Simulation summary

[r2SCAN on HSE06 geometries] wurtzite gallium nitride (P6_3mc, No. 186), pair made of Mn on the Ga site and a vacant Ga site, charge -2, spin 3/2, about Cs symmetry, nucleus: Ga with 4 N at 1.92 to 1.96 Å, 3.17 Å from the atom with the most spin, mean of 2 alike (remark: may be spin-contaminated; the isotropic part lacks core polarization; in a test radical the isotropic part was over 25% off the all-electron value): ⁶⁹Ga isotropic hyperfine coupling = 55.7 MHz, axial hyperfine coupling constant b of ⁶⁹Ga (with A∥ = a + 2b) = 2.64 MHz
[HSE06] beta-Ga2O3 (C2/m), interstitial C, charge +1, spin 1/2, about C1 symmetry, nucleus: Ga with 3 O at 1.82 to 1.86 Å and 1 C at 1.89 Å, 1.89 Å from the atom with the most spin (remark: this charge is never the stable one; the isotropic part lacks core polarization): ⁶⁹Ga isotropic hyperfine coupling = -104 MHz, axial hyperfine coupling constant b of ⁶⁹Ga (with A∥ = a + 2b) = 12.2 MHz
[r2SCAN on HSE06 geometries] ZB gallium arsenide, Ta interstitial defect, charge +1, spin 1, about C3v symmetry, nucleus: Ga with 4 As at 2.44 to 2.48 Å, 4.75 Å from the atom with the most spin, mean of 3 alike (remark: the isotropic part lacks core polarization; in a test radical the isotropic part was over 25% off the all-electron value): ⁶⁹Ga isotropic hyperfine coupling = 8.79 MHz, axial hyperfine coupling constant b of ⁶⁹Ga (with A∥ = a + 2b) = 0.36 MHz